{"formula": "α-cristobalite SiO2(101) slab bearing 4.9 NH2 per square nanometer of surface", "case": "band of the wag of NH2 bonded to Hf and Si (the lower in wavenumber of 2 such; one mode per cell) at the reacting site after the step N-H* + HfCl4 → N-HfCl3* + HCl, lateral cell size 1.6 nm²", "xc": "DFT-PBEsol", "remark": "such values missed their lab check in r2SCAN+rVV10; one of several forms of this termination; the product may have lower forms", "harmonic frequency [1/cm]": 868}
{"formula": "diamond cubic Si", "sg": "Fd-3m", "case": "C on Si's site next to interstitial Ni, charge 0, Cs symmetry, local vibrational mode: the highest of 3 found about its light atoms", "xc": "DFT-r2SCAN", "remark": "further local modes may be missing", "harmonic vibrational frequency [1/cm]": 614, "harmonic frequency calculated in the 64-atom host supercell with one k-point [1/cm]": 609, "harmonic vibrational wavenumber after ¹²C → ¹³C isotopic substitution of the defect's C [1/cm]": 594}
{"formula": "NH2/NH-terminated β-Si3N4(0001) (6.0 NH2 nm⁻², 6.0 NH nm⁻²)", "case": "band of the symmetric N-H stretch of weakly hydrogen-bonded NH2 bonded to Si (one mode per cell) at the reacting site after the step N-H* + SiH3(NiPr2) → N-SiH3* + HNiPr2, lateral cell size 1.5 nm²", "xc": "r2SCAN+rVV10", "remark": "such values missed their lab check in r2SCAN+rVV10; the product may have lower forms", "harmonic frequency [1/cm]": 3500, "harmonic frequency with H replaced by D [1/cm]": 2530}